Calculated properties

formula & symmetry & theory & remark & bulk over shear modulus & longitudinal sound speed [km/s] & transverse sound speed [km/s] & mean sound speed [km/s] & Debye temperature [K] & minimum lattice thermal conductivity [W/(m K)] \\
\hline
Nb12PdAl3 & Pmmm & DFT-r2SCAN & metallic, and in good metals electrons carry most of the heat & 2.69 & 5.79 & 2.88 & 3.24 & 372 & 0.96 \\
Ba2Ag3Zn4In & P-4m2 & DFT-r2SCAN & metallic, and in good metals electrons carry most of the heat & 4.67 & 3.05 & 1.24 & 1.41 & 146 & 0.37 \\
triclinic MgZr$_6$N & P$\bar{1}$, No. 2 & DFT-r2SCAN & metallic, and in good metals electrons carry most of the heat & 2.15 & 4.84 & 2.60 & 2.90 & 313 & 0.74 \\
HfPtAl5 & P4/mmm & DFT-r2SCAN & metallic, and in good metals electrons carry most of the heat & 1.92 & 5.46 & 3.02 & 3.37 & 390 & 0.97 \\
Sc2ZrZn5 & I4/mmm & DFT-r2SCAN & metallic, and in good metals electrons carry most of the heat & 2.40 & 4.84 & 2.51 & 2.81 & 324 & 0.83 \\
tetragonal Zr$_2$CuZn & P4/mmm, No. 123 & DFT-r2SCAN & metallic, and in good metals electrons carry most of the heat & 4.29 & 4.62 & 1.95 & 2.20 & 251 & 0.70 \\
tetragonal SrMgSi & P4/nmm, No. 129 & DFT-r2SCAN & metallic, and in good metals electrons carry most of the heat & 1.32 & 5.51 & 3.38 & 3.73 & 376 & 0.78 \\
monoclinic Ca$_2$VO$_4$ & P2$_1$/c, No. 14 & r²SCAN+U & - & 2.59 & 6.48 & 3.27 & 3.67 & 462 & 1.3 \\
Pt3In2Sn2 & C2/m & DFT-r2SCAN & metallic, and in good metals electrons carry most of the heat & 3.26 & 3.70 & 1.73 & 1.95 & 211 & 0.53 \\
tetragonal Ca$_5$Mg$_4$Rh$_4$ & I4/m, No. 87 & DFT-r2SCAN & metallic, and in good metals electrons carry most of the heat & 2.19 & 4.62 & 2.46 & 2.75 & 291 & 0.67 \\
CuMoO4-III & P-1 & DFT-r2SCAN & - & 1.97 & 5.63 & 3.10 & 3.45 & 460 & 1.3 \\
orthorhombic HgCd$_2$S$_3$ & Cmc2$_1$, No. 36 & r²SCAN+rVV10 & - & 4.18 & 3.79 & 1.62 & 1.83 & 185 & 0.45 \\
HfZnAl & P-6m2 & DFT-r2SCAN & metallic, and in good metals electrons carry most of the heat & 1.36 & 5.25 & 3.20 & 3.54 & 411 & 0.99 \\
orthorhombic Sc$_5$TiNi$_6$ & Immm, No. 71 & DFT-r2SCAN & metallic, and in good metals electrons carry most of the heat & 2.73 & 5.62 & 2.78 & 3.13 & 375 & 1.0 \\
FeCoAs4 & P2/m & DFT-r2SCAN & metallic, and in good metals electrons carry most of the heat & 1.23 & 6.11 & 3.82 & 4.20 & 504 & 1.2 \\
hexagonal Nb$_2$CoAl$_3$ & P6$_3$/mmc, No. 194 & DFT-r2SCAN & metallic, and in good metals electrons carry most of the heat & 1.60 & 7.00 & 4.08 & 4.53 & 550 & 1.4 \\